Calculated properties

Within ωB97M-V//r²SCAN+rVV10 with a CCSD(T) cluster correction, the etch step (*Si)SiH2Cl + H2O(g) → *SiH + SiH2Cl(OH)(g) (H2O breaking the last Si-Si back bond) on H-terminated Si(111) with one H per top-layer Si atom (surface area of 1.15 nm² per cell) (remark: not checked against measurements) is found to have an E$_{ads}$ before reaction (negative = bound) of -0.20 eV, an overall reaction energy, separated reactants to separated products of -0.65 eV, a reaction energy to the adsorbed products, referenced to the separated reactants, excluding desorption of -0.88 eV and an energy of the desorbed gaseous product relative to its adsorbed state of 0.23 eV.
Within r²SCAN+rVV10, the reaction O-SiH2I* + H → O-SiH2* + HI (ligand's removal by a hydrogen atom; following O-H* + SiH2I2 → O-SiH2I* + HI; the grafted Si is bonded to one O of the surface) on α-cristobalite SiO$_2$(101) surface with 4.9 single silanol groups/nm² (in-plane supercell area of 1.63 nm²) (remark: not checked against measurements; no other adsorption site was searched) is found to have an adsorption energy E$_{ads}$ of the reactant (negative = exothermic) of -0.06 eV.
Within HSE06-D3(BJ)//r²SCAN+rVV10, the etch step *Hf + *OH + HBr(g) → *Hf-Br + H2O(g) (HBr turning OH into H2O) on OH-covered amorphous HfO$_2$ (6.7 nm⁻²) (surface area of 1.19 nm² per cell) (remark: not checked against measurements; one patch of a glass that a learned potential made) is found to have an E$_{ads}$ before reaction (negative = bound) of -0.58 eV, an overall reaction energy, separated reactants to separated products of -0.80 eV, a lowest reaction energy found among the sites, separated reactants to separated products of -0.89 eV, a reaction energy to the adsorbed products, referenced to the separated reactants, excluding desorption of -1.35 eV and an energy of the desorbed gaseous product relative to its adsorbed state of 0.55 eV.
Within HSE06-D3(BJ)//r²SCAN+rVV10, the reaction SiH2Cl2(g) → SiH2Cl* + Cl* (dissociative adsorption) at the two atoms of one dimer (bare Si and bare Si) on hydrogen-covered Si(001)-(2×1) surface, apart from the reaction site, with one carbon atom directly underneath that site (A = 2.36 nm² per surface cell) (remark: not checked against measurements) is found to have an E$_{ads}$ before reaction (negative = bound) of -0.63 eV and an energy of reaction, from isolated reactants to product of -2.71 eV.
Within rev-vdW-DF2//r²SCAN+rVV10, the reaction SiH4(g) + Cl* → SiH3* + HCl(g) (exchange with a surface group; the two bonds swap partners) at a surface Ge atom next to Si on Si(001)-(2×1):Cl (A = 2.36 nm² per surface cell) (remark: not checked against measurements) is found to have an E$_{ads}$ before reaction (negative = bound) of -0.13 eV.
The etch step (*N)2(*NH)Si(OH) + HF(g) → (*N)2(*NH)SiF + H2O(g) (HF replacing OH, with a neighbouring group of the surface as the proton's relay) on OH/NH-terminated β-Si$_3$N$_4$(0001) (6.0 OH/nm², 6.0 NH/nm²) (simulation cell of 1.50 nm²) was studied in rev-vdW-DF2//r²SCAN+rVV10 (remark: not checked against measurements; the surface is metastable, as it has a lower form), where its adsorption energy E$_{ads}$ before reaction (negative = exothermic) equals -0.54 eV, its overall reaction energy (isolated reactants to isolated products) equals -0.27 eV, its E(adsorbed products) − E(separated reactants) equals -0.77 eV and its energy required to desorb the volatile reaction product equals 0.49 eV.
Within RPBE//r²SCAN+rVV10, the reaction C2H2(g) → C2H2* (addition to dangling bonds; one C atom bonds to each site) at the two atoms of one dimer (bare Ge and bare Ge) on H/Ge(001)-(2×1), H-covered everywhere but the reaction site (A = 2.56 nm² per surface cell) (remark: not checked against measurements) is found to have an E$_{ads}$ before reaction (negative = bound) of -0.02 eV and an energy of reaction, from isolated reactants to product of -1.36 eV.
The reaction AsH3(g) → AsH2* + H* (dissociative adsorption; AsH2 goes to the Si atom and H to the Sn atom) at the two atoms of one dimer (bare Si and bare Sn) on clean silicon (001) surface with a 2×1 reconstruction (A = 2.36 nm² per surface cell) was studied in HSE06-D3(BJ)//r²SCAN+rVV10 (remark: not checked against measurements), where its E$_{ads}$ before reaction (negative = bound) equals -1.32 eV and its energy of reaction, from isolated reactants to product equals -1.82 eV.
Within RPBE//r²SCAN+rVV10, the ligand transfer O* + COCl2 → O-COCl* + Cl*, which hands Cl to a top Al atom (originally bonded to 3 O) on clean (0001)-oriented α-Al$_2$O$_3$ slab (surface area of 1.37 nm² per cell) (remark: not checked against measurements) is found to have an E$_{ads}$ before reaction (negative = bound) of -0.25 eV, a reaction energy referenced to the separated reactants of -1.91 eV and a reaction energy relative to the separated reactants, at the most favorable site found of -1.88 eV.
Within r²SCAN+rVV10, the reaction N-AlMeCl* + NH2 → N-AlCl(CH2)* + NH3 (hydrogen abstraction by a radical; following N-H* + AlMe2Cl → N-AlMeCl* + CH4; the grafted Al is bonded to one N and one NH2 of the surface) on AlN(10-10), with one NH2 on each top Al and one H on each top N (0.93 nm² cell) (remark: not checked against measurements; no other adsorption site was searched) is found to have an adsorption energy E$_{ads}$ of the reactant (negative = exothermic) of -0.23 eV.
Within rev-vdW-DF2//r²SCAN+rVV10, the reaction O-Hf(C5H5)(NMe2)2* + H2O → O-Hf(C5H5)(NMe2)(OH)* + HNMe2 (co-reactant's ligand exchange; following O-H* + HfCp(NMe2)3 → O-Hf(C5H5)(NMe2)2* + HNMe2; the grafted Hf is bonded to two O of the surface) on hydroxylated monoclinic ZrO2(-111), with 4.5 bridging OH per nm² (1.33 nm² cell) (remark: not checked against measurements) is found to have an E$_{ads}$ before reaction (negative = bound) of -1.09 eV, a reaction energy ΔE, separated reactants → separated products of -0.46 eV, an overall reaction energy at the best site found, separated reactants to separated products of -1.51 eV, a reaction energy to the adsorbed product state, referenced to the separated reactants, before desorption of -1.32 eV and an energy needed to release the adsorbed product into the gas phase of 0.86 eV.
Within rev-vdW-DF2//r²SCAN+rVV10, the reaction N2H4(g) → NH2* + NH2* (dissociative adsorption; NH2 goes to the Ga rest atom and NH2 to the Ga adatom) at an adatom and the nearest rest atom (bare Ga and bare Ga) on clean GaN(0001) surface with gallium adatoms in a (2×2) arrangement (A = 1.05 nm² per surface cell) (remark: not checked against measurements) is found to have an E$_{ads}$ before reaction (negative = bound) of -1.64 eV and an energy of reaction, from isolated reactants to product of -3.48 eV.